Calculated properties

Formula; Symmetry; Theory; Bulk modulus B [GPa]
Fe₂Pt₄Pd₃; C2/m; SevenNet-0 (machine-learned potential); 184
Ru₃RhPt₂; P3m1; PET-MAD-S 1.6 (machine-learned potential); 253
Na₃Ag₂AuC₆; C2/m; HSE06 hybrid DFT; 40
LaFeCN; P4/nmm; DFT (PBEsol); 201
MgZr₂Mo; P4/mmm; PET-MAD-S 1.6 (machine-learned potential); 70
V₄O₂H₇F; P1; r2SCAN meta-GGA; 66
BaGe₇P₁₂; R3̄; PET-OMat-S (machine-learned potential); 40
Nb2WSi2; P4/mbm; r2SCAN meta-GGA; 226